Sr2BN2F (Pnma, #62), point defect V_N, 4c site (0.32, 0.25, 0.73) by r²SCAN with HSE06 band edges (remark: further charges may be stable) → unpaired-spin count for q = +1 0.00, unpaired-spin count for q = 0 1